At the HSE level, ScGa3N4 (P-43m) (on the lattice of ScAl3N4) shows a computed band gap of 4.1 eV.

According to HSE06+D3, CCl3F3Si (C2/m) has a computed band gap of 7.9 eV.

According to HSE, Ag6AsPS8 (Pm, No. 6) has a computed band gap of 1.9 eV.

According to HSE, WMo3Zr2O16 (P1, No. 1) ((001) biaxial strain, ε = -1%) has a computed band gap of 4.4 eV.